clean Cu(111) surface, reaction AlHMe2 → AlHMe* + Me* (AlHMe2 = hydridodimethylaluminium), 0.88 nm² supercell by optB88-vdW//r2SCAN+rVV10 (remark: r2SCAN+rVV10 missed its lab check on barriers) => activation barrier (from the adsorbed state) 0.63 eV, transition-state energy (relative to the separated reactants) -0.74 eV
red copper oxide (Pn-3m), Cu-site vacancy, charge -1, atom: O with 3 Cu at 1.81 to 1.82 Å, 1.6 Å from the defect by HSE06 ΔSCF on r2SCAN geometries (remark: such values missed their lab check) => core-level O 1s binding-energy shift (relative to the perfect crystal) -1.94 eV
single Nb adatom on a pseudomorphic Nb monolayer on Mo(110) by transition-state theory on PBEsol with r2SCAN+rVV10's prefactor (remark: not checked against measurements; the added element's arrangement is assumed) => rate per path of hopping in the easiest direction (25 °C) 1.5e+08 s⁻¹, rate per path of hopping in the easiest direction (100 °C) 9.7e+08 s⁻¹, rate per path of hopping in the easiest direction (250 °C) 8.5e+09 s⁻¹, rate per path of hopping in the easiest direction (400 °C) 2.8e+10 s⁻¹
wurtzite GaN (P63mc), vacancy of Ga next to interstitial H, in its lowest form at each charge by HSE06 (remark: not checked against measurements) => lowest principal value of the elastic dipole (positive if it expands the crystal) (charge -2, Fermi level at the valence band top) 0.5 eV, middle principal value of the elastic dipole (positive if it expands the crystal) (charge -2, Fermi level at the valence band top) 2.4 eV, highest principal value of the elastic dipole (positive if it expands the crystal) (charge -2, Fermi level at the valence band top) 6.3 eV
initially clean Si(100)-p(2×2) with buckled dimers after adsorption of 13.5 Br atoms per nm², 1.18 nm² surface cell by r2SCAN+rVV10 (remark: a rebuilt layer, which a real surface needn't reach) => mean Bader charge before the modification (lifted surface Si bonded to 3 Br of the added atoms) -0.02 e, mean Bader charge after the modification (lifted surface Si bonded to 3 Br of the added atoms) 1.97 e
amorphous In-Zn mixed oxide with a molar In-to-Zn ratio of 1:3, In atom (bonded to 5 O at 2.10 to 2.26 Å), pristine, quenched model 1 by r2SCAN (remark: such values missed their lab check, which had only other elements; a learned potential made the glass) => quadrupole coupling C_Q of ¹¹⁵In 246 MHz, field-gradient asymmetry η 0.23
amorphous Ga-Zn mixed oxide with a molar Ga-to-Zn ratio of 1:2, Zn atom (neighbours O at 1.88, 1.91 and 1.92 Å; nearest metal Zn at 2.79 Å; 2.1 Å from the defect) at an O vacancy (charge +1; the missing O was bonded to 1 Ga and 3 Zn; nearest metals Zn at 2.0 Å, Zn at 2.1 Å, Zn at 2.3 Å, Zn at 3.0 Å and Ga at 3.0 Å) by LAK on r2SCAN geometries (remark: a learned potential made the glass; this form is never the stable one in HSE06) => net s spin on the atom (in its PAW sphere) 0.009 electrons, net p spin on the atom (in its PAW sphere) 0.027 electrons, net d spin on the atom (in its PAW sphere) 0.023 electrons
gas-phase reaction IrCl(PF3)2⁻ → Ir(PF3)2 + Cl⁻ by ωB97M-V//ωB97X-D3(BJ) (remark: not checked against measurements) => dissociation energy at 0 K 3.25 eV
gas-phase dissociative electron attachment e⁻ + SiCpCl → SiCl⁻ + Cp by ωB97M-V//ωB97X-D3(BJ) (remark: not checked against measurements) => thermochemical threshold energy at 0 K 2.12 eV
gas-phase reaction WOI4 → WI4 + O by optB88-vdW//PBE0-D3(BJ) (remark: not checked against measurements) => reaction enthalpy at 298 K 609.4 kJ/mol
amorphous In-Zn mixed oxide with a molar In-to-Zn ratio of 1:5, interstitial H (charge 0; as H on metal; nearest metals Zn at 1.6 Å, Zn at 1.8 Å, In at 2.7 Å, Zn at 2.9 Å and Zn at 2.9 Å) by r2SCAN (remark: not checked against measurements; a learned potential made the glass; the structure isn't a minimum in HSE06; this form is never the stable one in HSE06) => standard deviation of the whole ESR pattern from In, Ga and H hyperfine splittings 13.5 mT, standard deviation of the whole ESR pattern from In, Ga and H hyperfine splittings (without the nucleus that adds most) 7.1 mT, participation ratio of the spin (as a share of a cell of about 150 atoms) 0.069
R-stacked bilayer BN switching from Ab Bc to Ab Ca stacking by interlayer sliding, under -1% biaxial strain, stacking listed bottom to top, anions in uppercase by rev-vdW-DF2 (remark: not checked against measurements) => lattice constant (fixed at the lone layer's with this strain) 2.484 Å, change in the electrostatic potential step (vacuum above minus below) -254.2 mV, switchable 2D polarization (half the magnitude of the change in the vertical dipole per area) 1.125 pC/m, 2D elastic constant C11 of one layer 309.0 N/m, 2D elastic constant C12 of one layer 76.3 N/m